{"compound": "Se4 V1 W1", "system": "isolated sheet", "method": "r²SCAN+rVV10", "density of electronic states g(E) within roughly 0.2 eV on either side of the Fermi level [states/eV per atom]": 0.333, "spin polarization near the Fermi level [%]": -28.84, "highest spin magnetic moment among all atomic sites [Bohr magnetons]": 0.949}